DFT results

[DFT (r2SCAN)] HfNbMn3Ga in P63mc, (20-21) surface: surface energy γ = 2.17 J m⁻²